[r²SCAN] tetragonal MnNiAl2 (P4/mmm): local magnetic moment on Mn = 3.04 Bohr magnetons, local magnetic moment on Ni = 0.05 Bohr magnetons, local magnetic moment on Al = -0.06 Bohr magnetons
[r²SCAN] monoclinic CdReO4I (C2/m): heat of formation = -1.49 eV/atom
[r²SCAN] trigonal La3N2S (P-3m1): per-atom electron population of the occupied La(5d) states = 1.5, DOS-weighted average of E − EF over occupied La 5d states = -2.81 eV, per-atom electron population of the occupied La(4f) states = 0.2, DOS-weighted average of E − EF over occupied La 4f states = -2.66 eV, per-atom electron population of the occupied N(2p) states = 4.0, DOS-weighted average of E − EF over occupied N 2p states = -2.68 eV
[r²SCAN] hexagonal Sc3Ni2Ga3 (P-62m): scandium electric field gradient (Vzz) = 2.59 ×10²¹ V/m², asymmetry parameter of the electric field gradient at Sc = 0.42, Sc NQCC (absolute value) = 13.8 MHz, Sc NQR frequency ν_NQR (highest line) = 2.90 MHz, nickel electric field gradient (Vzz) = 6.20 ×10²¹ V/m², asymmetry parameter of the electric field gradient at Ni = 0.00